Computed values

Formula; System; Method; Remark; Result
perovskite SrTiO3 with 1 C for Ti in 8 formula units; stress-free, space group P1, pseudocubic axes a ≤ b ≤ c, single domain at 0 K and fixed strain; GGA-PBEsol; "the same calculation in r2SCAN+rVV10 missed its lab check; the cell is polar, so this may be a frozen ferroelectric's response; omits the quantum motion that keeps real SrTiO3 non-polar"; "Tr(ε_static)/3 111; εa(0) 147; static dielectric constant along b 88.1; static dielectric tensor component εcc 96.5"
polar orthorhombic Hf₀.₅Zr₀.₅O₂ (space group Pca2_1) with 3.12% of the cations replaced by In and 3.12% by Ta; stress-free, one quasi-random Hf15Zr15InTaO64 cell; HSE06 hybrid DFT; -; "mean static relative permittivity at constant strain 22.9; static dielectric constant for E ∥ a (long axis), clamped cell 19.8; static dielectric constant along b at fixed strain 24.9; static dielectric constant along the polar c axis at fixed strain 24.0"
P42/nmc Hf₀.₅Zr₀.₅O₂ containing 6.25 cation% Al, 3.12 cation% Ge and compensating vacancies on 1.56% of O sites; stress-free, one quasi-random Zr15Hf14Al2GeO63 cell; r2SCAN+rVV10; "this method missed its lab check; the tetragonal cell is distorted, and is tetragonal only on average"; "mean static relative permittivity at constant strain 28.2; smallest principal value of εr^S (static) 19.7; intermediate principal value of the clamped static dielectric tensor 31.9; largest principal low-frequency dielectric constant, clamped (fixed strain) 33.0"
tetragonal (P42/nmc) Hf0.5Zr0.5O2 with Sb on 12.5% of the cation sites and compensating vacancies on 3.12% of the O sites; stress-free, one quasi-random Hf14Zr14Sb4O62 cell; DFT-LDA; "the same calculation in r2SCAN+rVV10 missed its lab check; the tetragonal cell is distorted, and is tetragonal only on average"; "mean static relative permittivity at constant strain 40.0; smallest principal value of εr^S (static) 26.9; intermediate principal value of the clamped static dielectric tensor 36.2; largest principal low-frequency dielectric constant, clamped (fixed strain) 56.8"